Calculated properties

At the PBEsol level, MgZn3Hf4N8 (C2) (remark: doubtful: it relaxed to a cell whose proportions differ from the given one's by over 8%) shows a heat of formation of -1.11 eV/atom.

According to optB88-vdW, MgSn4Se5 (C2/m) (remark: doubtful: it includes the strain energy of another functional's geometry) has a heat of formation of -0.70 eV/atom.

At the PBEsol level, Zr6C3O2 (C2/m) shows a heat of formation of -1.64 eV/atom.

According to PBEsol, Hf4C2SbAs (P-6m2) has a heat of formation of -0.94 eV/atom.

At the PET-OMat-S (machine-learned potential) level, MgSc3Zn (Cmcm) shows a heat of formation of -0.13 eV/atom.

At the TM level, RuCo2NiRh2Al6 (Pmm2) (remark: doubtful: it includes the strain energy of another functional's geometry) shows a heat of formation of -0.78 eV/atom.

At the r2SCAN+D3(BJ) level, a nanosheet of ZrTi2Sn2Se10 (C2/m) (1 layer) shows a heat of formation of -0.89 eV/atom.

At the TM level, Mg6IrZn (I4/mmm) (remark: doubtful: it includes the strain energy of another functional's geometry) shows a heat of formation of -0.10 eV/atom.